DFT results

Task: estimate the HSE06 hybrid DFT result for FrGaO2 [I-42d].
Answer: bulk modulus K 72 GPa

Task: estimate the DFT (PBEsol) result for Ti2In2N [R-3m, #166].
Answer: bulk modulus K 113 GPa

Task: estimate the DFT (PBEsol) result for BaAgAuSe2 [Cmme, #67].
Answer: bulk modulus K 55 GPa

Task: estimate the DFT (PBEsol) result for RbK2I3 [P-3m1, #164].
Answer: bulk modulus K 12 GPa

Task: estimate the MACE-MPA-0 (machine-learned potential) result for CdZn4O5 [C2/m, #12].
Answer: bulk modulus K 155 GPa

Q: What does MACE-MPA-0 (machine-learned potential) give for SrGa2O4 [P21]?
A: The bulk modulus K is 59 GPa.

Task: estimate the PET-OMAD-S (machine-learned potential) result for Hg4LaCd [P4/mmm, #123].
Answer: bulk modulus K 51 GPa

Task: estimate the DFT (PBEsol) result for SrAg4In [F-43m, #216].
Answer: bulk modulus K 75 GPa

Task: estimate the DFT (PBEsol) result for Cd2AlPO2 [Cmc2_1, #36].
Answer: bulk modulus K 92 GPa

Task: estimate the BEEF-vdW result for SrGaSb [P3m1, #156].
Answer: bulk modulus K 32 GPa

Task: estimate the rVV10 result for CdTlF6 [P-1] (remark: doubtful: it relaxed to a cell whose proportions differ from the given one's by over 8%).
Answer: bulk modulus K 24 GPa

Task: estimate the DFT (PBEsol) result for Mo5As2P3 [P-6m2, #187].
Answer: bulk modulus K 223 GPa

Q: What does DFT (PBEsol) give for NbCuZn2 [P4/mmm, #123]?
A: The bulk modulus K is 149 GPa.

Q: What does SevenNet-0 (machine-learned potential) give for CaMgLaWO6 [Cm, #8]?
A: The bulk modulus K is 115 GPa.

Task: estimate the MACE-MPA-0 (machine-learned potential) result for BaLuO6Br [P312, #149].
Answer: bulk modulus K 68 GPa

Task: estimate the DFT (PBEsol) result for TiSiO4 (titanium orthosilicate) [F-43m, #216].
Answer: bulk modulus K 116 GPa